Computed values

compound, symmetry, method, result
Cu2Al3, "P-3m1, no. 164", PBEsol, elastic tensor component C33 230.3 GPa; elastic tensor component C44 49.78 GPa; polycrystalline Poisson's ratio ν (Hill average) 0.306; polycrystalline P-wave velocity 6.121 km/s; isotropic aggregate VS 3.239 km/s; Debye temperature (elastic) 441.8 K
La3Ag2Al, P-3m1, PBEsol, elastic tensor component C33 93.26 GPa; elastic tensor component C44 14.86 GPa; ħω_p (directional average) 3.085 eV; in-plane Drude plasma frequency 3.041 eV; Drude plasma frequency for light polarized along c 3.173 eV; ρ × λ (directional average) 17.39 10⁻¹⁶ Ω m²
InGeSb, R-3m, PBEsol, elastic tensor component C33 103.3 GPa; elastic tensor component C44 18.71 GPa; polycrystalline Poisson's ratio ν (Hill average) 0.318; Vickers hardness HV from an empirical formula 2.832 GPa; polycrystalline P-wave velocity 3.548 km/s; isotropic aggregate VS 1.833 km/s
stannite Cu2HgSiTe4, -, r2SCAN, elastic tensor component C33 70.93 GPa; elastic tensor component C44 33.46 GPa; polycrystalline Poisson's ratio ν (Hill average) 0.304; polycrystalline P-wave velocity 3.656 km/s; isotropic aggregate VS 1.940 km/s; Debye temperature (elastic) 212.5 K